First-principles data

PBEsol run on S diffusion along the Σ5 (001) twist grain boundary in fcc Cu (remark: the same calculation in r2SCAN missed its lab check; may depend on the cell's width) finished: migration energy of the S–vacancy pair on Cu sites along [310] = 0.56 eV, E_m^[310] (S interstitial/interstitialcy) = 0.48 eV, E_m^[-130] (S interstitial/interstitialcy) = 0.48 eV